Computed values

r2SCAN+U gives Na₂FeIO₆ (P2₁/c) a maximum magnetic moment on an individual atom of 4.01 Bohr magnetons, a Js of 0.00 T and an energy advantage of parallel spin alignment over the best alternative arrangement of -36 meV per magnetic atom.
a study of an altermagnet's splitting in HSE06 (with r2SCAN's k-mesh correction) predicts that KCoO₂ (P4₁2₁2) (remark: from a coarse k-mesh) has an average altermagnetic spin splitting (HSE06) of 0.027 eV.